Computed values

hybrid DFT (HSE06) predicts that Sc on Hf's site next to Si on Hf's site in monoclinic HfO2 (P21/c) (charge 0, spin 1/2, about C1 symmetry, nucleus: Hf with 7 O at 2.05 to 2.24 Å, 3.1 Å from the atom with the most spin) (remark: a lower, rearranged state exists; the isotropic part lacks core polarization) has a principal component of A(¹⁷⁷Hf) with the smallest absolute value of -8.36 MHz, a principal component of A(¹⁷⁷Hf) with the second-largest magnitude of -8.48 MHz and a ¹⁷⁷Hf principal hyperfine coupling constant (largest in magnitude) of -9.71 MHz.